First-principles data

With SevenNet-0 (machine-learned potential), we obtain for LiAgF2 in P4/mmm a ΔE_mix vs. Pm-3m AgF and Pm-3m LiF of 144.4 meV per atom. With revPBE+D3(BJ), we obtain for Li3AgF4 in Im-3m (remark: doubtful: it includes the strain energy of another functional's geometry) a ΔE_mix vs. Pm-3m AgF and Pm-3m LiF of 159.7 meV per atom.